NiO<sub>7</sub>SbTc in P-3, no. 147 was studied in r2SCAN+U+rVV10, where its shear modulus G equals 36 GPa and its Young's modulus (Y) equals 90 GPa.

NaNi<sub>2</sub>O<sub>4</sub> in P2<sub>1</sub>/m, no. 11 was studied in a learned potential, on slabs that it relaxed and DFT didn't, where its area-weighted surface energy of the Wulff shape (MLIP-relaxed slabs, no DFT relaxation) equals 0.78 J/m2, its area fraction of the dominant facet family in the Wulff shape (MLIP-relaxed slabs, no DFT relaxation) equals 44 %, its flatness of the equilibrium crystal shape from slabs relaxed with a machine-learning potential rather than DFT equals 1.38, its Wulff shape elongation (MLIP-relaxed slabs, no DFT relaxation) equals 1 and its Wulff particle sphericity Ψ (surface slabs relaxed by a machine-learning force field, not DFT) equals 0.85.